compound, system, theory, remark, result
F-covered AlN(0001) (3 F per 4 topmost Al), "surface Al atom (bonded to 3 N and F; 1.8 Å below the adsorbate-free surface's top heavy atom) beside intact adsorbed TiCl4, coverage 1.00 per nm²", r²SCAN ΔSCF on r²SCAN+rVV10 geometries, "its lab check passed, but had no case like this; the slab has an unscreened polarization field; the slab's own field lowers the top's lines by roughly 0.55 eV against the substrate's; a bond of the surface opens", core-level Al 2p3/2 binding-energy shift (relative to the substrate's own line) 0.87 eV; initial-state part of the Al 2p3/2 shift (relative to the substrate's own line) 0.60 eV
clean α-Al2O3(0001), "surface Al atom (bonded to 3 O, and to N of the adsorbate; 0.4 Å above the adsorbate-free surface's top heavy atom; Al-O 1.72 to 1.73 Å, Al-adsorbate N 1.99 Å) beside intact adsorbed Ta(NMe2)5, coverage 0.73 per nm²", PBEsol ΔSCF on r²SCAN+rVV10 geometries, "its lab check passed, but had no case like this; partly dissociated, with a bond stretched by over 18%; at best metastable, as a reacted form is lower", core-level Al 2p3/2 binding-energy shift (relative to the substrate's own line) -0.56 eV